Computed values

trinickel silicide (Ni3Si) [No. 221], ruthenium replacing silicon by RPBE on r2SCAN geometries (remark: not checked against measurements) => dissolution energy of Ru with elemental bulk Ru and Si as reference states 2.99 eV
ruthenium aluminide (RuAl) [No. 221], rhodium replacing aluminum by RPBE on r2SCAN geometries (remark: not checked against measurements) => dissolution energy of Rh with elemental bulk Rh and Al as reference states 2.11 eV
molybdenum disilicide (MoSi2) [No. 139], potassium replacing silicon by optB86b-vdW on r2SCAN geometries (remark: not checked against measurements; may not be converged with the cell's size) => dissolution energy of K with elemental bulk K and Si as reference states 6.06 eV
hafnium diboride (HfB2) [No. 191], interstitial cobalt atom by optB86b-vdW on r2SCAN geometries (remark: not checked against measurements; may not be converged with the cell's size; it pushes an atom of B off its site) => heat of solution of Co from bulk cobalt 6.43 eV
niobium disilicide (NbSi2) [No. 180], cadmium replacing silicon by PBEsol on r2SCAN geometries (remark: not checked against measurements) => dissolution energy of Cd with elemental bulk Cd and Si as reference states 2.26 eV
MgSiO3 in non-crystalline form, one H2O molecule, lowest-energy solute site in one amorphous cell, centred 2.52 Å from the nearest atom of the solute-free host, minimum solute–host separation r(H–O) = 1.73 Å by r2SCAN on r2SCAN+rVV10 geometries (remark: not checked against measurements; a learned potential made the glass; for the intact gas, which may also react with the glass) => incorporation energy relative to the isolated gas species (negative if bound) -1.23 eV
an extra Pt atom in fluorosilicate glass (SiOF) with 7% F, charge +1, Fermi level at mid-gap, mean over cells' lowest sites by HSE06 on r2SCAN geometries (remark: not checked against measurements; the glass is a bond-switching model) => solution energy relative to an isolated Pt atom -0.80 eV
niobium nitride (NbN) [No. 187], C at a vacancy trap on the N sublattice, 6 Nb and 2 N around C, counting N vacancy formation relative to pure N, C supplied by CH4 with loss of H2 by RPBE on rescaled r2SCAN geometries (remark: not checked against measurements) => E_sol (no ZPE) 2.59 eV, ΔE_sol (with r2SCAN ZPE correction) 2.05 eV
OsAl [Pm-3m], Ta on Os's site, rich limits set by the pure elements or spontaneous vacancies, ignoring other compounds by RPBE on r2SCAN geometries (remark: not checked against measurements) => solution energy of Ta under Os-rich conditions, relative to bulk Ta 0.36 eV, solution energy of Ta under Al-rich conditions, relative to bulk Ta -0.37 eV
tungsten (W) [No. 229], substitutional rhodium by RPBE on r2SCAN geometries (remark: not checked against measurements) => heat of solution of Rh from bulk rhodium 0.87 eV
Pd2Si [P-62m], interstitial Ag by RPBE on r2SCAN geometries (remark: not checked against measurements) => heat of solution of Ag from bulk silver 0.84 eV
tungsten mononitride (WN) [No. 221], interstitial yttrium atom by optB86b-vdW on r2SCAN geometries (remark: not checked against measurements) => heat of solution of Y from bulk yttrium 0.06 eV
an extra Co atom in amorphous SiO2 of low density, charge +2, Fermi level at mid-gap, mean over cells' lowest sites by r²SCAN (remark: not checked against measurements; the glass is a bond-switching model) => heat of solution relative to bulk Co 4.28 eV, solution energy relative to an isolated Co atom -0.35 eV
ruthenium monosilicide (RuSi) [No. 221], interstitial osmium atom by optB86b-vdW on r2SCAN geometries (remark: not checked against measurements; it pushes an atom of Ru off its site) => heat of solution of Os from bulk osmium 7.44 eV
rhodium (Rh) [No. 225], substitutional yttrium by r²SCAN (remark: not checked against measurements) => heat of solution of Y from bulk yttrium -1.05 eV
tantalum (Ta) [No. 136], substitutional rhodium, most stable of the symmetry-inequivalent sites by r²SCAN (remark: not checked against measurements) => heat of solution of Rh from bulk rhodium -1.41 eV
tantalum diboride (TaB2) [No. 191], F at a vacancy trap on the B sublattice, F coordinated by 1 B, vacancy formation energy included, F from HF releasing H2, removed B referenced to elemental B by PBEsol on rescaled r2SCAN geometries (remark: not checked against measurements; the real crystal is probably full of vacancies, unlike this ideal one) => E_sol (no ZPE) 4.08 eV, ΔE_sol (with r2SCAN ZPE correction) 4.04 eV
V2AlC [P63/mmc], Sb on V's site by PBEsol on r2SCAN geometries (remark: not checked against measurements) => dissolution energy of Sb with elemental bulk Sb and V as reference states 5.16 eV
amorphous SiOₓ with x = 1.5 (modelled as Si44O66), one NH3 molecule, at one cell's lowest site, centred 2.45 Å from the nearest atom of the undisturbed glass, closest contact N to Si 2.10 Å by r2SCAN+rVV10 (remark: not checked against measurements; the glass is a bond-switching model) => incorporation energy relative to the isolated gas species (negative if bound) -0.69 eV, ZPE correction to E_sol 0.13 eV
tantalum disilicide (TaSi2) [No. 180], rhenium replacing tantalum, chemical-potential range limited by precipitation of the pure elements or by vacancies forming spontaneously, without other compounds as competing phases by RPBE on r2SCAN geometries (remark: not checked against measurements) => solution energy of Re under Ta-rich conditions, relative to bulk Re 0.82 eV, solution energy of Re under Si-rich conditions, relative to bulk Re -0.52 eV
ditantalum nitride (Ta2N) [No. 162], cadmium replacing nitrogen, lowest-energy inequivalent site, rich limits bounded by the elemental phases or spontaneous vacancy formation, competing compounds not considered by RPBE on r2SCAN geometries (remark: not checked against measurements) => solution energy of Cd under Ta-rich conditions, relative to bulk Cd 7.24 eV, solution energy of Cd under N-rich conditions, relative to bulk Cd 9.59 eV
As2Se3 in non-crystalline form, one NH3 molecule, lowest-energy solute site in one amorphous cell, centred 1.93 Å from the nearest atom of the solute-free host, minimum solute–host separation r(N–As) = 2.05 Å by r2SCAN+rVV10 (remark: not checked against measurements; a learned potential made the glass; bonds of the glass change) => incorporation energy relative to the isolated gas species (negative if bound) -0.74 eV, ZPE correction to E_sol 0.12 eV
TiB2 [P6/mmm], interstitial Os by r²SCAN (remark: not checked against measurements; may not be converged with the cell's size; it pushes an atom of B off its site) => heat of solution of Os from bulk osmium 11.69 eV
HfN [Fm-3m], Rh on Hf's site by r²SCAN (remark: not checked against measurements) => dissolution energy of Rh with elemental bulk Rh and Hf as reference states 3.44 eV
ditungsten carbide (W2C) [No. 162], rhodium replacing carbon, most stable of the symmetry-inequivalent sites by optB86b-vdW on r2SCAN geometries (remark: not checked against measurements) => heat of solution of rhodium (references: bulk Rh, diamond-phase carbon) 4.24 eV
Ir_i in amorphous ZrO2, charge q = +1, EF − E_VBM = Eg/2, mean of the per-cell minimum-energy sites by HSE06 on r2SCAN geometries (remark: not checked against measurements; a learned potential made the glass) => solution energy relative to an isolated Ir atom -4.31 eV
Be_i in amorphous Ta50C25N25, relaxation started from the biggest holes in the network, averaged over sites by PBEsol on r2SCAN geometries (remark: not checked against measurements; a learned potential made the glass; the glass settled further at some sites; an estimate, as the glass settled further at some sites) => heat of solution relative to bulk Be -0.43 eV
zirconium carbide (ZrC) [No. 225], hafnium replacing zirconium by RPBE on r2SCAN geometries (remark: not checked against measurements) => dissolution energy of Hf with elemental bulk Hf and Zr as reference states -0.09 eV
cobalt disilicide (CoSi2) [No. 225], Ar at a vacancy trap on the Si sublattice, Ar neighbors: 4 Co + 6 Si, incl. vacancy formation energy, μ(Ar) from Ar(g), μ(Si) from elemental Si by r2SCAN+rVV10 on rescaled r2SCAN geometries (remark: not checked against measurements) => E_sol (no ZPE) 7.68 eV, ΔE_sol (with r2SCAN ZPE correction) 7.71 eV
Ti2CN [I41/amd], K on Ti's site, an ordered alloy by optB86b-vdW on r2SCAN geometries (remark: not checked against measurements) => dissolution energy of K with elemental bulk K and Ti as reference states 8.70 eV
dinickel silicide (Ni2Si) [No. 62], cobalt replacing nickel, most stable of the symmetry-inequivalent sites by RPBE on r2SCAN geometries (remark: not checked against measurements) => dissolution energy of Co with elemental bulk Co and Ni as reference states 0.07 eV
titanium aluminide (TiAl) [No. 123], Br at a vacancy trap on the Al sublattice, 8 Ti and 4 Al around Br, counting Al vacancy formation relative to pure Al, Br supplied by HBr with loss of H2 by r²SCAN (remark: not checked against measurements; run without spin, though r2SCAN would give the crystal moments) => E_sol (no ZPE) 2.84 eV, ZPE-corrected solution energy 2.83 eV